Computed values

formula, symmetry, method, reciprocal of the direction-averaged inverse hole effective mass [m0], G_VRH [GPa], Young's modulus (Voigt–Reuss–Hill average) [GPa], Poisson's ratio (Voigt–Reuss–Hill average), empirical Vickers hardness estimate [GPa]
Ga4Al3As7, R3m, DFT (PBEsol), 0.141, 41.61, 104.3, 0.254, 6.283